Within r2SCAN, ordered Sn-for-Al substitution (1 per 8 Al sites) in AlN (aluminum nitride) in P6_3mc (wurtzite phase, neutral Al7SnN8 cell with P3m1 symmetry, under uniaxial tensile stress in the [0001] direction) (remark: run without spin, though a magnetic state lies lower at the highest stress) is found to have a transverse strain ε⊥ orthogonal to [2-1-10] and the load under an applied tensile strain of 1% of -0.2 %, a transverse strain ε⊥ orthogonal to [2-1-10] and the load under an applied tensile strain of 2.5% of -0.5 %, a transverse strain ε⊥ orthogonal to [2-1-10] and the load under an applied tensile strain of 5% of -1.0 %, a transverse strain ε⊥ orthogonal to [2-1-10] and the load under an applied tensile strain of 7.5% of -1.2 %, a transverse strain ε⊥ orthogonal to [2-1-10] and the load under an applied tensile strain of 10% of -1.5 % and a transverse strain ε⊥ orthogonal to [2-1-10] and the load under an applied tensile strain of 11.2% of -1.6 %. GaN in P63mc (wurtzite structure, in compression along [0001], other stresses relaxed) was studied in r2SCAN, where its strain perpendicular to both the compression axis and [2-1-10] at 12% axial shortening equals 3.4 %, its strain perpendicular to both the compression axis and [2-1-10] at 12.8% axial shortening equals 3.8 %, its strain perpendicular to both the compression axis and [2-1-10] at 14% axial shortening equals 4.3 % and its strain perpendicular to both the compression axis and [2-1-10] at 16% axial shortening equals 5.4 %. hexagonal TaN (tantalum nitride) in P-6m2 (WC-type crystal, [2-1-10] compressive loading, cell otherwise free to relax) was studied in r2SCAN (remark: past the first instability in r2SCAN), where its transverse strain along [0001] at 22% compressive strain equals 4.4 %, its transverse strain along [0001] at 22.8% compressive strain equals 5.1 %, its transverse strain along [0001] at 23.4% compressive strain equals 5.8 %, its transverse strain along [0001] at 24% compressive strain equals 7.5 % and its transverse strain along [0001] at 26% compressive strain equals 12.2 %. Within r2SCAN, RuSi in Pm-3m (in tension along [100], other stresses relaxed) is found to have a transverse strain ε_[010] under an applied tensile strain of 1% of -0.2 %, a transverse strain ε_[010] under an applied tensile strain of 2.5% of -0.5 %, a transverse strain ε_[010] under an applied tensile strain of 5% of -1.0 % and a transverse strain ε_[010] under an applied tensile strain of 7.5% of -1.6 %.